{"formula": "Ir", "sg": "P63/mmc", "case": "(0001) surface, 4.4 Å film", "xc": "HSE", "remark": "doubtful: it includes the strain energy of another functional's geometry", "surface energy per unit area [J/m2]": 2.6}